Computed values

Compound; Space group; System; Method; Remark; Relative energy vs. P3m1 ordering [meV atom⁻¹]
HfZr3P4; P-3m1; P-3m1 order with 5% unlike pairs; vdW-DF-C09; doubtful: it includes the strain energy of another functional's geometry; 1.246
BaSrZn6In; P-3m1, #164; P-3m1 ordering, 0% unlike pairs; PET-OMat-S (machine-learned potential); -; -3.415
Hf3TiC2S2; P-6m2; -; AM05; doubtful: it includes the strain energy of another functional's geometry; 1.965
Zr3NbAl2C2; P-6m2, #187; -; MS0; doubtful: it includes the strain energy of another functional's geometry; 3.190
Nb3TiSi2Sn2; P-6m2, #187; -; optB88-vdW; doubtful: it includes the strain energy of another functional's geometry; 0.076
Hf3TiBi2As2; P-3m1; P-3m1 order with 0% unlike pairs; HSE; doubtful: it includes the strain energy of another functional's geometry; 3.349
V3MnGa2C2; P-3m1, #164; P-3m1 ordering, 0% unlike pairs; optPBE-vdW; doubtful: it includes the strain energy of another functional's geometry; -13.83